Computed values

* monoclinic HfO2, native O interstitial paired with a Nb dopant on a Hf site (O_i–Nb_Hf), charge -2, spin 1/2, about C1 symmetry: HSE06 spin population summed over all Hf atoms 0.03 electrons, spin population summed over all Nb atoms 0.79 electrons, spin population summed over all O atoms 0.19 electrons
* monoclinic ZrO2 [P21/c], Hf on Zr's site next to interstitial O, charge -1, spin 1/2, about C1 symmetry: HSE06 (remark: this charge is never the stable one) spin population summed over all Hf atoms -0.01 electrons, spin population summed over all O atoms 1.04 electrons, spin population summed over all Zr atoms -0.04 electrons
* ordered Hf0.5Zr0.5O2 [No. 7], vacancy on the O sublattice paired with a W dopant on a Hf site (V_O–W_Hf), polar orthorhombic phase, Hf and Zr in alternate (001) planes, charge 0, spin 1, on the O site with 2 Hf and 2 Zr at a mean 2.19 Å, about C1 symmetry: HSE06 spin population summed over all Hf atoms 0.00 electrons, spin population summed over all O atoms 0.36 electrons, spin population summed over all W atoms 1.64 electrons, spin population summed over all Zr atoms 0.00 electrons